Calculated properties

[r2SCAN] calcium indium oxide (Ca4InO5) (space group I4/m), (100) slab, terminated by CaO over CaO and InO: γ_avg = 0.54 J/m², tensile surface stress averaged over both faces and all in-plane directions = 2.1 N/m
[r2SCAN+rVV10] barium zirconium sulfide (Ba3ZrS5) (space group I4/mcm), (110) slab, terminated by Ba2S2 over BaS2 and, on the other side, terminated by BaS2 over Ba2Zr2S4: γ_avg = 0.75 J/m², occupied surface-state energy relative to the VBM = 0.35 eV, lowest empty surface level below the bottom of the conduction band = 0.16 eV, tensile surface stress averaged over both faces and all in-plane directions = 0.5 N/m
[r2SCAN] gallium titanium oxide (Ga2Ti7O6) (space group C2/m), (20-1) slab, terminated by O over Ti and O and, on the other side, terminated by O over 2 Ti: γ_avg = 1.21 J/m², tensile surface stress averaged over both faces and all in-plane directions = 1.8 N/m
[r2SCAN] dysprosium iron germanide (DyFe2Ge2) (space group I4/mmm), (001) slab, terminated by Dy over Ge and, on the other side, terminated by Ge over 2 Fe: γ_avg = 1.68 J/m², tensile surface stress averaged over both faces and all in-plane directions = 0.0 N/m